Simulation summary

W replacing Ni at a (011) twin boundary in NiSi (MnP-type), segregant areal density 1.51 nm^-2 by RPBE (remark: not checked against measurements) → minimum E_seg with respect to an equivalent bulk NiSi site (negative if bound) -0.15 eV